Computed values

* a-In–Ga–Zn–O with cation ratio In:Ga:Zn = 1:1:4, Zn atom (bonded to 4 O; 3.49 Å from the defect) at an O vacancy holding one H (charge -1; as H on metal; the missing O was bonded to 1 In, 1 Ga and 1 Zn; nearest metals Ga at 2.0 Å, In at 2.1 Å, Zn at 2.4 Å, In at 3.2 Å and Zn at 3.5 Å): HSE06 on r2SCAN geometries (remark: such values missed their lab check; a learned potential made the glass; it may ionize in a larger cell; metals trap two of the electrons, and in HSE06 such forms are almost never as stable as charge +1) quadrupole coupling C_Q of ⁶⁷Zn -29.4 MHz
* amorphous ternary oxide containing indium and zinc in a mole ratio of 1 to 1, Zn atom (bonded to 4 O at 1.87 to 2.05 Å), melt-quench model no. 1, without defects: r2SCAN with semicore states (remark: such values missed their lab check; a learned potential made the glass) quadrupole coupling C_Q of ⁶⁷Zn -21.1 MHz
* a-In–Ga–Zn–O with cation ratio In:Ga:Zn = 5:1:6, Zn atom (bonded to 4 O at 1.94 to 2.02 Å) (the lower in coupling of 2 such), melt-quench model no. 2, without defects: r2SCAN with semicore states (remark: such values missed their lab check; a learned potential made the glass) quadrupole coupling C_Q of ⁶⁷Zn -19.2 MHz
* a-In–Ga–Zn–O with cation ratio In:Ga:Zn = 1:3:6, Zn atom (bonded to 5 O; to 4 O without the defect; 2.60 Å from the defect) at interstitial H (charge -1; as a hydroxyl; nearest metals Zn at 2.4 Å, Zn at 2.4 Å, Zn at 2.6 Å, Ga at 2.7 Å and Ga at 2.8 Å): LAK on r2SCAN geometries (remark: such values missed their lab check; a learned potential made the glass; metals trap two of the electrons, and in HSE06 such forms are almost never as stable as charge +1; includes a lasting rearrangement of the glass) quadrupole coupling C_Q of ⁶⁷Zn -12.0 MHz
* a-In–Ga–Zn–O with cation ratio In:Ga:Zn = 4:2:3, Zn atom (bonded to 4 O at 1.95 to 2.06 Å), melt-quench model no. 5, without defects: HSE06 on r2SCAN geometries (remark: such values missed their lab check; a learned potential made the glass) quadrupole coupling C_Q of ⁶⁷Zn -12.1 MHz
* a-In–Ga–Zn–O with cation ratio In:Ga:Zn = 1:4:1, Zn atom (bonded to 5 O; 3.13 Å from the defect) at an O vacancy (charge 0; the missing O was bonded to 3 Ga; nearest metals Ga at 1.5 Å, Ga at 1.7 Å, Ga at 2.3 Å, Ga at 3.1 Å and Zn at 3.1 Å): r2SCAN (remark: such values missed their lab check; a learned potential made the glass) quadrupole coupling C_Q of ⁶⁷Zn 13.3 MHz, field-gradient asymmetry η 0.78
* amorphous ternary oxide containing indium and zinc in a mole ratio of 1 to 3, Zn atom (bonded to 4 O; 3.62 Å from the defect) at an O vacancy (charge +2; the missing O was bonded to 3 In and 1 Zn; nearest metals Zn at 1.7 Å, In at 2.6 Å, In at 2.7 Å, In at 2.8 Å and Zn at 3.2 Å): LAK on r2SCAN geometries (remark: such values missed their lab check; a learned potential made the glass; includes a lasting rearrangement of the glass) quadrupole coupling C_Q of ⁶⁷Zn 17.5 MHz
* amorphous InGaZnO4, Zn atom (bonded to 4 O; 3.57 Å from the defect) at an O vacancy (charge +2; the missing O was bonded to 1 In, 1 Ga and 1 Zn; nearest metals Ga at 2.1 Å, Zn at 2.1 Å, In at 2.5 Å, Ga at 3.0 Å and Zn at 3.4 Å): r2SCAN (remark: such values missed their lab check; a learned potential made the glass) quadrupole coupling C_Q of ⁶⁷Zn 23.6 MHz, field-gradient asymmetry η 0.32